Task: estimate the hybrid DFT (HSE06) result for Si on C's site near the interface of nitrided SiO2 on the polar faces of 4H-SiC (0.4 Å into the 4H-SiC from interface 2, the C face, (000-1), of 4H-SiC against nitrided SiO2, at a site bonded to 1 O + 3 Si) (remark: one site in one model; a charge may be bound only by the small cell; this method missed its lab check).
Answer: U_eff = E(q+1) + E(q−1) − 2E(q) at q = 0 3.52 eV and U_eff = E(q+1) + E(q−1) − 2E(q) at q = -1 0.33 eV